[DFT (PBEsol)] Sc2SiSe (110) surface [Cmcm], film thickness 7.6 Å: calculated band gap E_g = 0.0 eV
[HSE06 hybrid DFT] SnZn2GeAs4 (100) surface [I-4], film thickness 14.4 Å: calculated band gap E_g = 0.9 eV
[DFT (PBEsol)] Nb2AlMo [Fm-3m]: calculated band gap E_g = 0.0 eV
[OFR2] AgTeSe4 [P2/c]: calculated band gap E_g = 0.0 eV
[HSE06 hybrid DFT] SnRh5 (010) surface [Cmmm], film thickness 5.8 Å: calculated band gap E_g = 0.0 eV
[r2SCAN+D3(BJ)-ATM] Mo3BaSe3 (0001) surface [P6_3/m], film thickness 11.2 Å: calculated band gap E_g = 0.0 eV
[PBE0@PBE] Sn2GeS3, sheet: calculated band gap E_g = 2.7 eV
[HSE06 hybrid DFT] ZnHgSSe [R3m]: calculated band gap E_g = 0.7 eV